Calculated properties

Task: estimate the r2SCAN+rVV10 result for a substrate-free HfO2 film 8 cation layers thick, cut parallel to the (-111) plane of the monoclinic P21/c crystal (bare surfaces) (remark: not checked against measurements).
Answer: average bond length in cation layer 1 from the surface (averaged over both surfaces) 2.106 Å, average bond length in cation layer 2 from the surface (averaged over both surfaces) 2.125 Å, average bond length in cation layer 3 from the surface (averaged over both surfaces) 2.124 Å and average bond length in cation layer 4 from the surface (averaged over both surfaces) 2.125 Å

Q: What does r2SCAN+rVV10 give for a free-standing (-111) film of 5 cation layers cut from monoclinic (P21/c) ZrO2 (at +1.5% biaxial strain, bare) (remark: not checked against measurements)?
A: The average bond length in cation layer 1 from the surface (averaged over both surfaces) is 2.133 Å, the average bond length in cation layer 2 from the surface (averaged over both surfaces) is 2.152 Å and the average bond length in cation layer 3 from the surface (averaged over both surfaces) is 2.151 Å.

Q: What does r2SCAN+rVV10 give for a Pca2_1 Hf0.5Zr0.5O2 (011) slab in vacuum (8 cation layers) (polarization along c, alternating Hf and Zr planes, 1×2 supercell, 1 O²⁻ moved from the negative to the positive surface per 75 Å² cell) (remark: not checked against measurements)?
A: The average bond length in cation layer 1 from the positive polar surface is 2.075 Å, the average bond length in cation layer 2 from the positive polar surface is 2.151 Å, the average bond length in cation layer 3 from the positive polar surface is 2.152 Å, the average bond length in cation layer 4 from the positive polar surface is 2.143 Å, the average bond length in cation layer 5 from the positive polar surface is 2.139 Å and the average bond length in cation layer 6 from the positive polar surface is 2.136 Å.

Q: What does r2SCAN+rVV10 give for an unsupported (100) thin film of I41/amd anatase TiO2 with a thickness of 8 metal-atom layers (bare surfaces) (remark: not checked against measurements)?
A: The average bond length in cation layer 1 from the surface (averaged over both surfaces) is 1.881 Å, the average bond length in cation layer 2 from the surface (averaged over both surfaces) is 1.950 Å, the average bond length in cation layer 3 from the surface (averaged over both surfaces) is 1.937 Å and the average bond length in cation layer 4 from the surface (averaged over both surfaces) is 1.947 Å.